Simulation summary

Task: estimate the MACE-MPA-0 (machine-learned potential) result for LaAuAl [C2/m].
Answer: lowest optical phonon at the zone centre (negative if imaginary) 44.78 cm⁻¹